Calculated properties

According to r²SCAN+rVV10, Co1 Te2 (C2/m) has a net spin moment of 0.00 μB/atom.
At the r²SCAN, from the optical spectrum level, C2 Hf3 Pb2 Zr1 (P3m1) shows an intraband plasma frequency of 5.12 eV.